Computed values

[LDA] HfZr3Cr2Mn6 intermetallic (R3m) (remark: doubtful: it includes the strain energy of another functional's geometry): ΔH_mix relative to Zr2CrMn3 (R-3m) and Hf2CrMn3 (R-3m) = 0.475 meV per atom